crystal & space group & system & functional & remark & result \\
\hline
cyclo[CCCHCHCH] adsorbed on Al/Sc-terminated Al3Sc(111) precovered with 13.8 Al per nm² & - & periodic surface cell of 1.16 square nanometres & r2SCAN+rVV10//rev-vdW-DF2 & the same calculation in rev-vdW-DF2 missed its lab check on clean surfaces; the surface itself rearranges; an adsorbed state may be short-lived & formation energy relative to CH4(g) and H2(g) 6.51 eV; shift in adsorption energy vs. the clean surface (positive if weaker) 0.51 eV \\
SrTiO3 perovskite with 2 In on Ti sites and 1 oxygen vacancy per 8 f.u. & - & 0 K clamped monodomain response, lowest-energy atomic arrangement found, zero-stress geometry in P1, axes a_pc ≤ b_pc ≤ c_pc & DFT (LDA) & the same calculation in r2SCAN+rVV10 missed its lab check; the cell is polar, so this may be a frozen ferroelectric's response; omits the quantum motion that keeps real SrTiO3 non-polar & avg. static dielectric constant κ 83.0; a-axis static dielectric constant 96.9; ε_b(0) 90.0; static ε_r along c 62.2 \\
indium(III) phosphide & - & v_In, charge 0, spin 1/2, about Cs symmetry, nucleus: P with 4 In at 2.54 to 2.60 Å, 2.6 Å from the atom with the most spin, mean of 2 alike & PBEsol on HSE06 geometries & a lower, rearranged state exists; the state is in doubt & Voronoi atomic spin population ρ 0.057 electrons \\
polar orthorhombic (Pca21) HfO2 with Y on 6.25% of the cation sites, Ce on 3.12% of the cation sites and compensating vacancies on 1.56% of the O sites & - & stress-free, one quasi-random Hf29Y2CeO63 cell & r2SCAN+rVV10 & - & lattice constant a 5.251 angstrom; b-axis lattice constant 5.046 angstrom; c-axis lattice parameter 5.084 angstrom \\
reactant complex of the gas-phase protolysis WH2Cp2 + HI → WH2CpI + CpH & - & in the singlet electronic state & ωB97X-D3(BJ) & - & distance between the H and C atoms that become bonded in the reaction 2.71 angstrom; Mayer bond order of the H–C bond formed in the reaction 0.00 \\
reaction HI* + Br* → HBr* + I* on Mo(110) precovered with 6.2 I per nm² & - & periodic surface cell of 1.12 square nanometres & harmonic transition-state theory on optB88-vdW//rev-vdW-DF2 & the same calculation in rev-vdW-DF2 missed its lab check on clean surfaces' barriers; only an estimate, as no saddle converged & 200 °C forward rate constant per site at unit coverages, log10(k/s⁻¹) -5.3; 300 °C forward rate constant per site at unit coverages, log10(k/s⁻¹) -2.2; 400 °C forward rate constant per site at unit coverages, log10(k/s⁻¹) 0.0; common logarithm of the rate constant of the back reaction in s⁻¹ per site, at 300 °C and unit coverages -2.4 \\
bare Ru(0001) & - & C atom (bonded to H, 2 C and Ru; one of 5 alike) of intact adsorbed RuCpEt(CO)2, coverage 0.99 per nm² & RPBE ΔSCF on r2SCAN+rVV10 geometries & its lab check passed, but had no case like this; at best metastable, as a reacted form is lower & Fermi-referenced C 1s XPS binding energy calibrated to a single measured peak 284.54 eV \\
BaAlGeF & P4/nmm & r2SCAN-relaxed structure & PBEsol + Boltzmann transport with a constant relaxation time & the same calculation in r2SCAN missed its lab check on Hall coefficients for a constant mean free path; the mean Hall coefficient's sign depends on the scattering that is assumed; may not be converged; so anisotropic that a polycrystal's value can lie far from the mean; numerically unsure, as it hardly conducts in one direction & initial slope dρ_H/dB of the ordinary Hall resistivity for B ∥ a at 295 K (negative if electron-like) -57.5 ×10⁻¹⁰ m³/C; low-field ordinary Hall coefficient R_H at 295 K for B ∥ c 9.20 ×10⁻¹⁰ m³/C; directional mean of the ordinary Hall coefficient for ω_cτ ≪ 1 at 295 K (R_H < 0 for electrons) -35.2 ×10⁻¹⁰ m³/C \\
Si(111), with one H on each top Si atom & - & band of the Si-H stretch of SiH bonded to three Si (5 modes per cell) at the reacting site before the step Si-H* + Hf(NEtMe)4 → Si-Hf(NEtMe)3* + HNEtMe, 1.2 nm² cell & DFT-PBEsol & - & intensity-weighted average harmonic wavenumber 2090 cm-1 \\
monoclinic β-Ga2O3 (C2/m) with 2.78% of the O atoms replaced by Se (1.6×10²¹ cm⁻³) & - & periodic array of neutral dopants, site beside 3 Ga (1 of them tetrahedral), at the undoped r2SCAN lattice, no spin-orbit coupling & LAK on r2SCAN geometries & not checked against measurements & scattering potential of the dopant for conduction electrons (product of cell volume and r.m.s. matrix element, wave vector change 0.67 Å⁻¹, 1.21 eV from the band edge) 20 eV Å³ \\
reduced-density amorphous InGaZnO4 (ρ = 5.53 g cm⁻³) & - & O atom (bonded to 1 In and 2 Ga; 3.63 Å from the defect) at an O vacancy holding two H (charge +2; as one H on metal and a hydroxyl; the missing O was bonded to 2 In and 2 Zn; nearest metals In at 1.9 Å, In at 2.1 Å, Zn at 2.4 Å, Zn at 3.1 Å and Ga at 3.6 Å) & LAK on r2SCAN geometries & such values missed their lab check; a learned potential made the glass & ¹⁷O quadrupolar coupling constant C_Q 5.23 MHz \\
V_Ge near the interface of Si0.75Ge0.25 grown pseudomorphically on Si(001) & - & z = 4.9 Å into Si0.75Ge0.25, with z = 0 at interface 1, site surrounded by 1 Ge and 3 Si nearest neighbours & hybrid DFT (HSE06) & one site in one model; this method missed its lab check & isotropic Si-29 hyperfine coupling constant of the atom with the largest spin density, charge state +1 -261.1 MHz \\
amorphous In-Ga-Zn-O (In:Ga:Zn = 1:2:1) & - & Ga atom (bonded to 4 O; 3.66 Å from the defect) at interstitial H (charge +1; as a hydroxyl; nearest metals Ga at 2.3 Å, Zn at 2.4 Å, Ga at 2.5 Å, Zn at 2.7 Å and Ga at 2.9 Å) & LAK on r2SCAN geometries & such values missed their lab check; a learned potential made the glass & ⁷¹Ga quadrupole coupling constant (C_Q) 24.2 MHz \\
XeF2 adsorbed on hydroxylated anatase TiO2(001), with 4.7 terminal OH per nm² & - & coverage 0.78 per nm², intact & r2SCAN+rVV10 & the real surface's reconstruction is left out; at best metastable, as a reacted form is lower in r2SCAN+rVV10 & shortest F-Ti bond length between adsorbate and surface 2.48 angstrom; shortest hydrogen bond donated by surface O-H groups, H···F distance 1.86 angstrom; largest Xe-F bond length change upon adsorption 0.031 angstrom \\
polar orthorhombic hafnium dioxide & Pca2_1 & v_O, 4-fold Hf-coordinated O site, mean distance 2.18 Å, total magnetic moment 0 μB for q = +2 and 1 μB for q = +1, metastable configuration for q = +1 & DD-r2SCAN & - & (+2/+1) double donor level above the valence band 4.15 eV; (+2/+1) double donor level below the conduction band 2.72 eV \\
gas-phase reaction SnI4 + HF → SnFI3 + HI & - & - & ωB97M(2)//PBE0-D3(BJ) & not checked against measurements; the barrier from the reactants' complex may be much higher & H_TS − ΣH(separated reactants) at 298 K, one step 94.0 kJ/mol \\
amorphous In-Ga-Zn-O (In:Ga:Zn = 5:1:6) & - & O atom (bonded to 1 In and 2 Zn; 3.03 Å from the defect) at an O vacancy (charge +2; the missing O was bonded to 3 In and 1 Zn; nearest metals In at 2.4 Å, In at 2.5 Å, Zn at 2.7 Å, In at 2.9 Å and Zn at 3.1 Å) & DFT (r2SCAN) & not checked against measurements; a learned potential made the glass; without the cell's charged background, about 0.2 eV higher per unit of positive charge; with the core hole its sign may differ & initial-state ΔBE(O 1s) vs. the O mean in the defect-free film -0.09 eV; ΔE_B(O 1s, initial state) with respect to the same site in the defect-free cell -0.04 eV \\
WOCl4 adsorbed on bare cubic TaN(100), distorted & - & coverage 0.65 per nm², intact & rev-vdW-DF2 & partly dissociated, with a bond stretched by over 18%; distant slab atoms move, so it may depend on the cell's size; the thin slab distorts; the surface is metastable, as it has a lower form & shortest W-Ta bond length between adsorbate and surface 2.77 angstrom \\
Pt-substitutional S in freestanding ML 1T-PtS2 & - & - & r2SCAN+rVV10+SOC & such values missed their lab check & (0/-1) acceptor level above the valence band 2.27 eV; (0/-1) acceptor level below the conduction band -0.26 eV; (0/-1) transition level referenced to vacuum -4.33 eV \\
gallium(III) nitride & - & (Mg_Ga + F_i) complex, minimum-energy configuration at every charge state & DFT (r2SCAN) & not checked against measurements & lowest eigenvalue of the elastic dipole tensor in charge state -1, with the Fermi level at the VBM (positive for lattice expansion) 11.6 eV; intermediate principal value of the elastic dipole tensor (positive = expansive) for charge state -1, Fermi level at the VBM 14.1 eV; largest principal value of the elastic dipole tensor in charge state -1 with the Fermi level at the VBM (positive for lattice expansion) 19.0 eV \\
single gas-phase pair of neutral B and V atoms & - & lowest-energy state found, with respect to the isolated atoms & scalar-relativistic MP2 & not checked against measurements; far from CCSD(T), as second order isn't enough & potential energy of interaction with the atoms 1.5 Å apart -1.769 eV \\
gas-phase reaction HfCp2Cl2 + cyclo[NHSiH2NHSiH2] → Hf(NHSiH2NHSiH2(cyclo[CHCHCHCHCH]))CpCl2 & - & second reactant: a molecular model of a silazane ring of two Si; surface modeled: silicon nitride & ωB97X-D3(BJ) & a structure keeps a stray imaginary mode & singlet TS entropy relative to isolated reactants (T = 298 K, p = 1 bar) -196.1 J/(mol K); ΔZPVE from the separated reactants to the singlet TS 5.1 kJ/mol \\
reactant complex of the gas-phase reaction CoCp(CO) + Si(OH)(NH2)3 → CoH(OSi(NH2)3)Cp(CO) & - & triplet; second reactant: a molecular model of a silanol on nitride; surface modeled: silicon nitride & ωB97X-D3(BJ) & - & scissile H–O bond distance 0.97 angstrom; Mayer bond order of the H–O bond broken in the reaction 0.90; distance between the Co and H atoms that become bonded in the reaction 2.61 angstrom; Mayer bond order of the Co–H bond formed in the reaction 0.02; distance between the Co and O atoms that become bonded in the reaction 3.25 angstrom; Mayer bond order of the Co–O bond formed in the reaction 0.00 \\
polar o-Hf0.25Zr0.75O2 with 3.12% of the cations replaced by Ce & - & unstressed, one Zr24Hf7CeO64 SQS, +P to −P along the lowest unconstrained path located, 32 f.u. switched & DFT-PBEsol & not checked against measurements; its saddle is one of uniform reversal & energy barrier for polarization reversal 41.0 meV per formula unit \\
polar o-ZrO2 with 6.25% of the cations replaced by Si & - & zero external stress, random alloy modelled by one Zr30Si2O64 SQS & HSE06 on r2SCAN+rVV10 geometries & not checked against measurements & computed E_gap (counting any defect levels) 5.43 eV \\
gaseous As(O)H2 & - & name: dihydridooxoarsenic & CCSD(T)//ωB97X-D3(BJ) & not checked against measurements & VIE 9.93 eV; AIE 8.89 eV; electron affinity (vertical) 2.06 eV; EA_ad 2.29 eV; vertical detachment energy (VDE) of the anion 2.41 eV \\
gas-phase reaction Sn(OMe)4 → Sn(OMe)3 + OMe & - & - & a collision-limit estimate on PBE0-D3(BJ) & not checked against measurements & log10(k∞,max/s⁻¹) at 200 °C -11.4; log10(k∞,max/s⁻¹) at 300 °C -6.0; log10(k∞,max/s⁻¹) at 400 °C -2.3 \\
amorphous In-Ga-Zn oxide (In:Ga:Zn = 1:1:2) & - & O atom (bonded to 3 Ga; 3.35 Å from the defect) at an O vacancy holding one H (charge -1; as H on metal; the missing O was bonded to 1 In and 2 Zn; nearest metals Zn at 1.6 Å, Zn at 1.9 Å, In at 2.0 Å, Zn at 3.0 Å and Zn at 3.1 Å) & DFT (r2SCAN) & such values missed their lab check; a learned potential made the glass; it may ionize in a larger cell; metals trap two of the electrons, and in HSE06 such forms are almost never as stable as charge +1 & ¹⁷O quadrupolar coupling constant C_Q 5.35 MHz; electric-field-gradient (EFG) asymmetry η 0.77 \\
TiSi2 & Fddd & C trapped at a vacancy of Ti, C next to 4 Si & DFT (r2SCAN) & - & C vibrational energy ħω (lowest of three modes, frozen host lattice) 45 meV; ħω_2 of C in the frozen host (ω_1 ≤ ω_2 ≤ ω_3) 70 meV; highest C vibrational frequency ħω in the rigid-lattice approximation 72 meV \\
4H-SiC & P63mc & O on C's site, 4H polytype, charge 0, Cs symmetry & PBEsol at r2SCAN's lattice & - & average distance between the defect O atom and 2 neighboring Si atoms 1.703 angstrom \\
NH2/Pd(111), clean surface & - & non-dissociative adsorption, θ = 0.95 nm⁻² & r2SCAN+rVV10 & this method missed its lab check & electronic adsorption energy ΔE_ads, exothermic negative -2.63 eV \\
germanium & - & Cd_Ge, best-case growth conditions for incorporation, μ_Cd = 0 eV and μ_Ge = 0 eV with the elemental standard states as zero & r2SCAN with HSE06 band edges & an unsure finite-size correction; not checked against measurements & charge-state 0 formation energy (E_F at the VB maximum) 1.74 eV; charge-state -1 formation energy (E_F at the VB maximum) 1.93 eV; charge-state -2 formation energy (E_F at the VB maximum) 2.32 eV; defect formation energy E^f for a mid-gap Fermi level 1.55 eV \\